Nb2VO4 in Pnnm, gap: HSE06, wavelength: 292, period: 80, width: 24, height: 120; Meep, on r2SCAN+U with the gap of HSE06; ER of the wire-grid polarizer (WGP) at 292 nm: 25.3 dB; transmission of the wire grid at 292 nm: 66 %